Formula  Space group  System  Method  Result
W3SnSe6Te2  P-6m2  -  r2SCAN  N(E) within ~0.4 eV of E_F 0.236 states/eV per atom
GeSiCSn  Pmn2_1  uniaxial [001] strain of +1%  PBEsol+D3(BJ)  strain energy 0.631 meV atom⁻¹; axial stress under uniaxial loading (tensile positive) 1.131 GPa